| crystal | functional | shear modulus [GPa] | Young's modulus [GPa] |
|---|---|---|---|
| trigonal As₂Mg₃ | r2SCAN+rVV10 | 28 | 72 |